First-principles data

When Pb3Hg3STe5 [#47] is calculated with SevenNet-0 (machine-learned potential), the E_form is -0.18 eV atom⁻¹.

We ran PET-OMat-S (machine-learned potential) on Cd2SnSe2Te [#139] and found that its E_form is -0.37 eV atom⁻¹.

We ran GGA-PBE on PbMnPAs [#156] and found that its E_form is 0.20 eV atom⁻¹.

When yttrium monoaluminate [#167] is calculated with r²SCAN (remark: doubtful: it includes the strain energy of another functional's geometry), the E_form is -3.60 eV atom⁻¹. In the lab, YAlO3 (perovskite, Pnma) shows a formation enthalpy of -1813.4 kJ/mol (298 K).

We ran r²SCAN on YLuAl4C4 [#83] and found that its E_form is 0.07 eV atom⁻¹.

When HfGeO4 [P-421m] is calculated with r²SCAN, the E_form is -2.79 eV atom⁻¹.

We ran PET-OMat-S (machine-learned potential) on bismuth antimonide [#225] and found that its E_form is 0.06 eV atom⁻¹.

We ran PET-OMAD-S (machine-learned potential) on SnSiC2 [#156] and found that its E_form is 0.41 eV atom⁻¹.

When ZnGeN2 [R3m] is calculated with GGA-PBE (remark: doubtful: it includes the strain energy of another functional's geometry), the E_form is 0.03 eV atom⁻¹.

We ran GGA-PBEsol on HfNiSi2 [Pmm2] and found that its E_form is -0.51 eV atom⁻¹.

When La2TiNiO6 [#225] is calculated with GGA-PBEsol, the E_form is -2.86 eV atom⁻¹.

We ran PBEsol+D3(BJ) on Ga6AlN2As5 [#8] and found that its E_form is -0.30 eV atom⁻¹.

We ran GGA-PBE on HfTi3Al2C2 [P3m1] and found that its E_form is -0.72 eV atom⁻¹.

We ran GGA-PBE on LaLuSi2O7 [#5] (remark: doubtful: it includes the strain energy of another functional's geometry) and found that its E_form is -3.21 eV atom⁻¹.

When Mo4S3Se4Te [#8] is calculated with PET-MAD-S 1.6+D3(BJ) (machine-learned potential), the E_form is -0.80 eV atom⁻¹.

When CoVSi2 [P21] is calculated with WC (remark: doubtful: it includes the strain energy of another functional's geometry), the E_form is -0.50 eV atom⁻¹.

We ran GGA-PBEsol on Zr6C5 [#12] and found that its E_form is -0.93 eV atom⁻¹.

We ran PBE+U on AgNiMo2O8 [C2/c] and found that its E_form is -1.62 eV atom⁻¹.

We ran revPBE on Sr3NbRu2O9 [Cmmm] (remark: doubtful: it includes the strain energy of another functional's geometry) and found that its E_form is -2.13 eV atom⁻¹.

When Cu6B2C3O3 [#25] is calculated with optB86b-vdW (remark: doubtful: it includes the strain energy of another functional's geometry), the E_form is 0.09 eV atom⁻¹.

We ran RPBE on Zr4TiN5 [#166] (remark: doubtful: it includes the strain energy of another functional's geometry) and found that its E_form is -1.73 eV atom⁻¹.

We ran MACE-MPA-0 (machine-learned potential) on RuZrMo4N6 [#156] and found that its E_form is -0.35 eV atom⁻¹.

When niobium dioxide fluoride [#38] is calculated with GGA-PBEsol, the E_form is -2.82 eV atom⁻¹.

We ran GGA-PBE on K6CdTe4 [#186] and found that its E_form is -0.98 eV atom⁻¹.